Crystal; Space group; Method; Remark; Result
Sr2HfO4; P42/ncm; r²SCAN; no self-trapped carrier was found; stabilization energy due to electron self-trapping 0.00 eV
Mg5Ga6SnSe9S6; P31m, #157; HSE06+D3; -; E_f -1.0 eV per atom
CuZn2GaTe4 (210); P222_1, #17; r²SCAN; -; ionization energy 5.0 eV
ordered Mg0.25Zn0.75O; Pm-3m, #221; HSE; -; volume 10 Å3/atom
Gd4Fe3O12; P-1; r²SCAN; the magnetic order is undecided; magnetic moment 0.5 μB per atom
Cs3CaMgZnAs3; Aem2, #39; HSE06+D3; -; magnetic moment 0.0 μB per atom
Al7CrO12; R-3, #148; r²SCAN; -; bulk modulus B 254 GPa
CrSnF7; C222_1, #20; r²SCAN; -; volume 12 Å3/atom
La8Ni26Br3; P2/m, #10; r²SCAN; the magnetic order is undecided; "site magnetic moment (max.) 0.47 Bohr magnetons; volume magnetization μ0M 0.10 T; Fermi-level spin polarization magnitude 57 %; energy advantage of parallel spin alignment over the best alternative arrangement 0.0 meV per magnetic atom"
Ge3Sb2Se6; P3m1; r2SCAN+D4; with most of the surface rearranged; elongation of the crystal's equilibrium form 1
ZrRu3C; Pm-3m; HSE; -; magnetic moment 0.0 μB per atom
PdPtSb2Se2; Pca21; r2SCAN+rVV10; -; volume 21 Å3/atom